1. heavily doped Ge (Fd-3m) with As substituting for 1.85% of the host atoms (8.1×10²⁰ cm⁻³), periodically repeated neutral dopants, lattice constants fixed at the undoped r2SCAN values, no SOC, L-point conduction band edge: DFT (r2SCAN) (remark: not checked against measurements) number of conduction-band electrons per donor 1
2. free-standing rock-salt (Fm-3m) GaN(110) slab with 12 cation layers, clean slab: r2SCAN+rVV10 (remark: not checked against measurements; it may have no barrier to the lower form; only metastable; the k-mesh can miss a band edge) energy from the valence band maximum to the vacuum level (average of both surfaces) 5.54 eV, electron affinity χ (two-surface average) 4.04 eV, calculated energy band gap (counting any surface states) 1.5 eV
3. amorphous oxide of In and Ga in the atomic ratio 3:1, O atom (bonded to 3 In and 1 Ga at 1.86 to 2.25 Å), quenched sample no. 4, free of defects: DFT (r2SCAN) (remark: such values missed their lab check; a learned potential made the glass) ¹⁷O NMR quadrupolar coupling parameter C_Q 2.88 MHz, η (EFG) 0.28
4. ordered In0.125Al0.875N (Cm), substitutional iron on the indium site (Fe_In), ordered alloy, chemical potentials vs. elemental references: -0.05 eV (Fe), 0 eV (In): r2SCAN with HSE06 band edges (remark: not checked against measurements) formation energy at the VBM for charge state +2 -1.41 eV, formation energy at the VBM for charge state +1 -1.04 eV, formation energy at the VBM for charge state 0 -0.16 eV, formation energy at the VBM for charge state -1 3.53 eV, formation energy with the Fermi level at midgap -0.16 eV